Calculated properties

At the r²SCAN level, Ag3Au2Zn9 in C2/m shows an EFG Vzz (Au) of 14.3 ×10²¹ V/m², an EFG asymmetry parameter η at the Au site of 0.04, an absolute value of the nuclear quadrupole coupling constant of gold of 189 MHz and a highest NQR transition frequency for Au of 94.8 MHz.